Calculated properties

We ran r2SCAN+D3(BJ) on Zn₂SeS in Cm and found that its enthalpy of formation is -0.9 eV per atom.
When Ta₂MoN₃ in R32 (+2% uniaxial strain along [0001]) is calculated with HSE06, the lowest ω_opt(Γ) (< 0 if imaginary) is 170.4 cm^-1.
We ran HSE06 on CaCdGe in P4/nmm and found that its average volume per atom is 24 Å3/atom.
When GaAl₃PAs₃ in Cm (-1.5% biaxial strain in the (010) plane) is calculated with GFN1-xTB (tight binding), the energy relative to the unstrained structure is 3.863 meV per atom and the mean biaxial stress (tension positive) is -1.890 GPa.